DFT results

PBE+SOC gives GeBi2Se2Te2 (I-4m2) (remark: doubtful: it includes the strain energy of another functional's geometry) a formation enthalpy of -0.09 eV per atom. MACE-MPA-0 (machine-learned potential) gives KBiZr2O6 (C2/m) an average volume per atom of 18.9 Å³/atom. WC gives CuSeS (Pca21) (+3% biaxial strain parallel to (001), zero out-of-plane strain) an average DOS within approximately ±0.4 eV of the Fermi level of 0.585 states/eV per atom, a strain energy of 17.88 meV atom⁻¹ and an average in-plane normal stress (+ tensile, − compressive) of 5.022 GPa. LDA predicts that a nanosheet of Sn2GeS6 has a mean in-plane stiffness (2D Young's modulus) of 83.43 N/m.